Calculated properties

| formula | symmetry | method | result |
|---|---|---|---|
| BiLi2CsBr6 | R-3 | SevenNet-0 (machine-learned potential) | lowest optical phonon at the zone centre (negative if imaginary) 28.97 cm⁻¹ |
| CuSi2P3 | Imm2 | r2SCAN meta-GGA | lowest optical phonon at the zone centre (negative if imaginary) 100.8 cm⁻¹; mean lattice thermal conductivity at 300 K 30.45 W/(m K); mean lattice thermal conductivity at 300 K with a single isotope of each element 30.95 W/(m K) |